Simulation summary

K5TeCl3 (space group P-62m); HSE06; theoretical E_g (direct) 1.272 eV
YLiOS (space group P3m1, trigonal); MACE-MPA-0 (machine-learned potential); softest optical mode frequency at q = 0 (negative if unstable) 106.5 cm⁻¹
GeSi7 (space group P-43m, cubic), ε_[111] = +1%, uniaxial; GFN1-xTB (tight binding); volume per atom 22.4 Å³/atom
ZnSnN2 (space group P-6m2, hexagonal); LDA; volume per atom 14.0 Å³/atom
BaScIr6Si4 (space group P6/mmm, hexagonal); PBE (remark: doubtful); density of electronic states g(E) within roughly 0.4 eV on either side of the Fermi level 0.333 states/eV per atom
TaIrAl2 (space group I-4m2, tetragonal), ε_[110] = -2.4%, uniaxial; PBEsol; unit-cell edge length a 3.821 Å; cell parameter along the c axis 8.188 Å; D_calc 11.87 g/cc; avg. NN distance r_NN 2.668 Å; minimum first-shell coordination distance d_min of Al 2.668 Å; longest center-to-vertex distance in the Al coordination polyhedron 2.800 Å
CaIn2Si2 (space group P4mm), +0.5% uniaxial strain along [001]; PET-OMat-S (machine-learned potential); volume per atom 28.6 Å³/atom
GaAlN2 (space group P3m1, trigonal), +2% (0001) biaxial strain; PBE; unit-cell edge length a 3.236 Å; cell parameter along the c axis 15.27 Å; D_calc 4.488 g/cc; avg. NN distance r_NN 1.938 Å; minimum first-shell coordination distance d_min of Al 1.910 Å; longest center-to-vertex distance in the Al coordination polyhedron 1.950 Å
IrNi7Ge2Si6 (space group Pm, monoclinic), +3% (001) biaxial strain; PBE; unit-cell edge length a 5.437 Å; lattice constant b 3.499 Å; cell parameter along the c axis 11.18 Å; D_calc 7.158 g/cc; avg. NN distance r_NN 2.336 Å; minimum first-shell coordination distance d_min of Ni 2.287 Å
Nb6SiC2N3 (space group Amm2, orthorhombic), ε_[001] = +1.6%, uniaxial; r2SCAN; density of electronic states g(E) within roughly 0.4 eV on either side of the Fermi level 0.483 states/eV per atom; strain energy 2.310 meV per atom; axial stress under uniaxial loading (tensile positive) 3.934 GPa
body-centered cubic Ba; PBE; Poisson's ratio (Hill) 0.232; speed of sound (longitudinal, polycrystalline) 2.146 km s⁻¹; polycrystalline transverse sound velocity 1.267 km s⁻¹; elastic-constant Debye temperature T_D 104.8 K; vs observed: Poisson's ratio = 0.276 (bcc (A2)), longitudinal speed of sound = 2080 m/s (295 K), transverse speed of sound = 1160 m/s (295 K), Debye temperature = 110.5 K (0 K)
L12 NbZn3 (space group Pm-3m, cubic); PBE; density of electronic states g(E) within roughly 0.2 eV on either side of the Fermi level 0.361 states/eV per atom; mean Fermi speed 5.318 10⁵ m/s; polycrystalline shear modulus in the Voigt-Reuss-Hill approximation 72.23 GPa; E_Hill 181.2 GPa; elastic stiffness coefficient c11 193.3 GPa; elastic stiffness coefficient c12 87.77 GPa